Calculations on Al2O3(11-20) surface (R-3) (t_film = 4.8 Å) with RPBE yield an E_vac − E_VBM of 6.88 eV.

With PBE0@PBE, we obtain for a two-dimensional (2D) nanosheet of In2SeS (R3m) (3 ML) (remark: doubtful) an E_vac − E_VBM of 6.67 eV.